Simulation summary

We ran r2SCAN on VIBr (space group Pnma) and found that its magnetic moment is 1.00 Bohr magnetons per atom.

When the scandium titanium oxide ScTiO3 (space group R-3) is calculated with r2SCAN (remark: the magnetic order is undecided), the magnetic moment is 0.20 Bohr magnetons per atom.